Crystal; Symmetry; Functional; Result
tetragonal KAgMnI₄; I4̄; r2SCAN+U+rVV10; largest spin magnetic moment in an atom-centered sphere 4.56 μB
monoclinic C₄H₉CdCl₃N₂O; P2₁/c; r2SCAN+rVV10; bulk elastic modulus 16 GPa
SrTi2O5; Cmcm; r2SCAN shifted to the HSE06 gap; "optical absorption edge at 1 μm⁻¹ (direct transitions only) 4.00 eV; computed absorption onset relative to the band gap 0.08 eV; optical absorption edge at 10 μm⁻¹ (direct transitions only) 4.55 eV; direct absorption coefficient at 589 nm 0.00 per μm; theoretical maximum power conversion efficiency of a 0.5 μm thick solar cell from direct absorption 0.0 %"
monoclinic In₂NpBr₆; P2₁/c; r2SCAN+rVV10; "m_e* (15° from [001]) 16 m_0; electron m* (∥ b) 19 m_0; conduction-band effective mass 15° off the bc-plane normal 22 m_0"
La2Ni4InSb3; P-4m2; r²SCAN; "d_NN(Ni–Sb) 2.51 Å; d_NN(Ni–In) 2.58 Å; d_NN(La–Ni) 3.30 Å"
La2MgAg3Al4; P-4m2; r²SCAN; "spectral position of the reflectivity minimum 520 nm; reflectivity at the dip 50 %"
monoclinic Rb₆UMo₄O₁₈; C2/c; r²SCAN; r2SCAN E_g w/o SOC 2.75 eV
orthorhombic La₃ZnO; Imma; r2SCAN+rVV10; "La 5d contribution to N(E_F) in states per eV per La atom 0.81; La 4f contribution to N(E_F) in states per eV per La atom 0.095; Zn 3d contribution to N(E_F) in states per eV per Zn atom 0.012; O 2p contribution to N(E_F) in states per eV per O atom 0.039"